We ran DFT (PBE) on AlFeLa2O6 (#148) (+0.75% equibiaxial strain in (0001)) (remark: not the ground state) and found that its out-of-plane strain ε_⊥ for the (0001) orientation is -0.466 %.
We ran PBE+D3 on Sb3AsSe3 (R3m) (-2.4% uniaxial strain along [1-100]) (remark: doubtful) and found that its hole eff. mass (directional harmonic avg.) is 0.669 m₀.
We ran DFT (PBEsol) on HfZrO4 (P-4m2) (+1.2% shear strain between [001] and [110]) and found that its static k value is 54.5. When Hf0.5Zr0.5O2 (alloy, Pca21) is measured, the static permittivity is 33.66 (at 100 kHz, 12 nm ALD ferroelectric film between TiN electrodes, annealed at 500 °C, from butterfly-shaped voltage sweep, capacitance-voltage).
When Ag2I3 (#167) (at a pressure of 1.5 GPa) is calculated with GFN1-xTB (tight binding), the electronic DOS in a window of about ±0.2 eV centered on the Fermi energy is 0.973 states/eV per atom.
We ran DFT (PBE) on CuGaBS4 (I-4) and found that its calculated energy band gap is 0.00 eV.
When In3SbSe3Te3 (#6) is calculated with DFT-LDA, the atomic volume is 27.1 Å^3/atom.
When nickel phosphorus trisulfide (#12) (+2% equibiaxial strain in (001)) is calculated with PET-OMat-S+D3(BJ) (machine-learned potential), the energy relative to the unstrained structure is 6.990 meV/atom and the average of the two in-plane principal stresses (tension taken as positive) is 3.114 GPa.
When AuAg (P-6m2) is calculated with EAM (force field), the atomic volume is 16.8 Å^3/atom.
We ran PET-MAD-S 1.6 (machine-learned potential) on GaN5Y4 (#166) and found that its ΔE_f is -1.59 eV atom⁻¹.
When WMoO4 (P-6m2) is calculated with rev-vdW-DF2, the m_e* is 0.65 m₀.
When wurtzite SiGe (P63mc) is calculated with MACE-MPA-0 (machine-learned potential), the ΔE_f is 0.03 eV atom⁻¹.
When CHf4N3 (#65) (uniaxial strain ε = +1.5% along [010]) is calculated with DFT (PBEsol), the electronic DOS in a window of about ±0.2 eV centered on the Fermi energy is 0.242 states/eV per atom and the uniaxial stress (+ tensile, − compressive) is 7.786 GPa.
When ScTa (#164) is calculated with PBE+D3(BJ)-ATM+SOC, the ΔE_f is 0.20 eV atom⁻¹.
We ran DFT (PBE) on GaInNi4Zn2 (#47) and found that its ΔE_f is -0.19 eV atom⁻¹.
We ran DFT (PBEsol) on tetragonal perovskite lead titanate and found that its static k value is 77.4. Experiment gives it a static permittivity of 200 (ceramic, approximate).
When lanthanum lutetium oxide (#167) is calculated with DFT (PBE), the ΔE_f is -3.41 eV atom⁻¹.